Formula, Space group, Case, Functional, Remark, Result
CF2 on bare alpha-Al2O3(0001), -, 0.73 intact molecules per nm², RPA+rSE@PBEsol//r2SCAN+rVV10, "not checked against measurements; at best metastable, as a reacted form is lower in r2SCAN+rVV10", "adsorption energy, negative when adsorption is favourable -1.15 eV"
wurtzite AlN co-doped with Zn (8.33% of cation sites) and Hf (8.33% of cation sites), -, "(0001) film, +3% biaxial strain, one Al40Zn4Hf4N48 SQS", DFT (PBEsol), the same calculation in r2SCAN+rVV10 missed its lab check, electromechanical coupling factor kt² 22.4 %
cubic Sc2O3, "Ia-3, cubic", "lanthanum on the scandium site, site 8a, first coordination shell 6 × O, average site–O distance 2.12 Å", r2SCAN with HSE06 band edges, -, highest stable charge state 1 e; minimum stable charge state 0.00 e
low-density amorphous InGaZnO4 (5.53 g/cm³), -, "H atom (of a hydroxyl; nearest O at 0.990 and 1.65 Å; its O has In at 2.10 Å (which has 5 O), In at 2.10 Å (6 O)) at interstitial H (charge +1; as a hydroxyl; nearest metals Ga at 2.5 Å, In at 2.7 Å, In at 2.7 Å, In at 2.8 Å and Zn at 3.1 Å)", HSE06 on r2SCAN geometries, "such values missed their lab check, which had only other elements; a learned potential made the glass", ²H quadrupole coupling constant C_Q 0.212 MHz; electric field gradient asymmetry parameter 0.04
TaC, Fm-3m, Zn on C's site, RPBE on r2SCAN geometries, not checked against measurements, solution energy of Zn relative to bulk Zn and diamond 4.21 eV
SiHMe(OEt)2 adsorbed on α-cristobalite SiO2(101) with 4.9 single silanols per nm², -, 0.61 intact molecules per nm², r2SCAN+rVV10, -, "shortest hydrogen bond donated by surface O-H groups, H···O distance 1.76 Å; largest Δr(C–O) upon adsorption 0.021 Å; largest Δr(Si–C) upon adsorption -0.013 Å; largest Δr(Si–O) upon adsorption 0.012 Å"
polar orthorhombic (Pca21) ZrO2 with Yb on 6.25% of the cation sites and compensating vacancies on 1.56% of the O sites, -, "stress-free, one quasi-random Zr30Yb2O63 cell", r2SCAN meta-GGA, not checked against measurements, VRH bulk modulus 203 GPa; G_H 98 GPa
gas-phase dissociative electron attachment e⁻ + CH2CHO → CH2=C=O + H⁻, -, parent molecule: vinoxy radical, PBE0-D3(BJ)//ωB97X-D3(BJ), not checked against measurements, minimum energy thermochemically required for the reaction at 0 K 0.96 eV
isolated neutral Se–Te atom pair, -, "energies in the center-of-mass system, collision at zero impact parameter, lowest state found", scalar-relativistic LDA, not checked against measurements, minimum interatomic separation R_min in a collision at 1 eV 1.836 Å; minimum interatomic separation R_min in a collision at 3 eV 1.777 Å; minimum interatomic separation R_min in a collision at 10 eV 1.643 Å; minimum interatomic separation R_min in a collision at 30 eV 1.443 Å; minimum interatomic separation R_min in a collision at 100 eV 1.165 Å; minimum interatomic separation R_min in a collision at 300 eV 0.915 Å
Si, -, "substitutional zinc atom neighboring oxygen in an interstitial position, charge -1, spin 1/2, about Cs symmetry, nucleus: O with 2 Si at 1.63 Å, part of the defect, 1.63 Å from the atom with the most spin", DD-PBE0 on HSE06 geometries, -, isotropic ¹⁷O HFCC -31.9 MHz; anisotropic ¹⁷O hyperfine coupling constant b (A∥ = a + 2b) -5.48 MHz; ¹⁷O quadrupole coupling constant -5.14 MHz; spin density integrated over the atom's Voronoi cell 0.041 electrons
reaction Ni(EtCp)* + H* → Ni* + EtCpH* on Ni-terminated δ-Ni2Si(100) (axes b < a < c), -, EtCpH: 1-ethylcyclopentadiene, harmonic transition-state theory on RPBE//rev-vdW-DF2, "the saddle is only one stage's, and another may be higher; DFT didn't follow the whole path", "common logarithm of the rate constant of the forward reaction in s⁻¹ per site, at 200 °C and unit coverages 4.4; common logarithm of the rate constant of the forward reaction in s⁻¹ per site, at 300 °C and unit coverages 5.9; common logarithm of the rate constant of the forward reaction in s⁻¹ per site, at 400 °C and unit coverages 7.0; 300 °C reverse rate constant per site at unit coverages, log10(k/s⁻¹) 7.7"
NH2CH2CH2NH2* → NH2CH2CH2NH* + H* on Al/Ni-terminated NiAl(110), -, -, harmonic transition-state theory on rev-vdW-DF2, this method missed its lab check on barriers, "log10(k_f/s⁻¹) at 200 °C 5.9; log10(k_f/s⁻¹) at 300 °C 7.1; log10(k_f/s⁻¹) at 400 °C 7.9; 300 °C reverse rate constant per site at unit coverages, log10(k/s⁻¹) 5.8; base-10 logarithm of the reactive sticking coefficient at 300 °C 0.0"
tungsten carbide WC, "P-6m2, hexagonal", "free-standing (0001) slab, 2.98 nm thick,, 21-atomic-layer slab, W termination on both surfaces, 300 K, current ∥ [11-20]", r2SCAN meta-GGA, not checked against measurements, ballistic conductance per unit width for a Fermi level shift of -0.2 eV 14.9 G₀/nm; ballistic conductance per unit width for a Fermi level shift of -0.1 eV 13.5 G₀/nm; ballistic conductance per unit width for a Fermi level shift of +0.1 eV 9.78 G₀/nm; ballistic conductance per unit width for a Fermi level shift of +0.2 eV 8.88 G₀/nm
gas-phase reaction SiH2Cl2 → SiHCl2 + H, -, -, optB88-vdW//PBE0-D3(BJ), not checked against measurements, 298 K enthalpy of reaction 367.7 kJ/mol
AlBrCl3(ads) → AlBrCl2(ads) + Cl(ads) on Al-terminated γ-TiAl(110), -, -, rev-vdW-DF2, this method puts whole depositions too far uphill, reaction energy for separately adsorbed reactants and products -0.27 eV
Ru(0001) (clean surface), -, "reaction HfCp(NMe2)3 → Hf(C5H5)(NMe2)2* + NMe2* (HfCp(NMe2)3 = (cyclopentadienyl)tris(dimethylamido)hafnium) at a full inhibitor layer of hexanethiol (bound by HexSH → C6H13S* + ½ H2; 5.7 per nm²), less one molecule per cell,, 10 Pa gas pressure, 1.57 nm² cell", transition-state theory on rev-vdW-DF2//r2SCAN+rVV10, "not checked against measurements; a structure isn't fully relaxed; from a constrained structure, not a true saddle; the inhibitors move aside, over an unknown barrier; with estimated vibrations", base-10 logarithm of the unimolecular rate constant from the adsorbed state in s⁻¹ at 250 °C -45.8
amorphous ternary oxide containing indium and gallium in a mole ratio of 3 to 1, -, "O atom (bonded to 2 In and 1 Ga; to 3 In and 1 Ga without the defect; 2.82 Å from the defect) at an O vacancy (charge +2; the missing O was bonded to 2 In and 2 Ga; nearest metals In at 2.2 Å, Ga at 2.4 Å, In at 2.5 Å, Ga at 2.6 Å and Ga at 3.4 Å)", HSE06 on r2SCAN geometries, such values missed their lab check; a learned potential made the glass; includes a lasting rearrangement of the glass, C_Q(¹⁷O) -5.38 MHz
β-Si3N4, -, "antimony on the silicon site, overall spin moment 0 μB when the defect charge is -1, 1 μB when it is -2", DD-r2SCAN, it has rearranged away from the named sites, mass-weighted structural difference ΔQ = (Σ m_i ΔR_i²)^½ between charge states -1 and -2 2.42 amu^½ Å; maximum ionic displacement between the -1 and -2 charge states 0.19 Å
amorphous ternary oxide containing indium and zinc in a mole ratio of 1 to 3, -, "Zn atom (bonded to 4 O at 1.89 to 2.04 Å) (the higher in coupling of 2 such), quenched sample no. 3, free of defects", HSE06 on r2SCAN geometries, such values missed their lab check; a learned potential made the glass, ⁶⁷Zn NMR quadrupolar coupling parameter C_Q -19.6 MHz
borophosphosilicate glass (BPSG) with 3 B and 2 P atoms per 14 Si atoms (Si28B6P4O75 cell), -, "reaction P-O + H2 → P-H + H-O of one molecule with one P-O bond, single site picked for low TS energy, d(P–O) = 1.56 Å, attacked P coordination 4 O, leaving O coordination 1 P + 1 Si, ∠P–O–Si = 152°", r2SCAN+rVV10, the glass is a bond-switching model; other bonds change too, zero-point contribution to the energy of reaction (referenced to the isolated molecule and pristine glass) 0.28 eV
Nb, "Im-3m, cubic", "zinc on a niobium site at a coherent twin boundary (CTB) on (112), with an in-plane translation away from the ideal structure", r2SCAN meta-GGA, not checked against measurements; the reference site may not be converged, "ΔE_seg (site adjacent to the fault plane, nearest position, negative = segregation favored) -0.106 eV"
aqueous-phase Si–Cl bond breaking induced by the OH⁻ ion in Si(SiH3)3–Cl (model cluster for halogen-etched silicon), -, "1 M etchant, +3 explicit H2O, direct reaction, no adduct formed", ωB97M-V/SMD//B3LYP-D4, "this method missed its lab check; the change with temperature is unreliable; rough, as its top isn't a saddle", activation free energy at 80 °C (largest rise from the reactants or any earlier minimum) 50.8 kJ/mol; lg(k/s⁻¹) per bond from Eyring theory at 80 °C and c(etchant) = 1 mol/L 5.4
hydroxyl-covered monoclinic HfO2(-111) with OH densities of 2.3 nm⁻² (terminal) and 2.3 nm⁻² (bridging), -, "C atom (bonded to 3 H and C) of intact adsorbed EtCOOH, surface coverage 0.76 nm⁻²", r2SCAN+rVV10, "at best metastable, as a reacted form is lower", bonded C–H distance 1.09 Å; d(C–C) 1.53 Å; vertical distance above the highest heavy atom of the adsorbate-free surface 2.2 Å
buckled-dimer Si0.5Ge0.5(100)p(2×2) surface without adsorbates, -, "Cl atom (bonded to Si of the surface) of reacted HCl (split into Cl (on Si) and H (on Ge)), surface coverage 0.82 nm⁻²", r2SCAN+rVV10, one random arrangement of the alloy; other products may be lower, interatomic distance of the Cl-Si bond (adsorbate to substrate) 2.08 Å; vertical distance above the highest heavy atom of the adsorbate-free surface 1.5 Å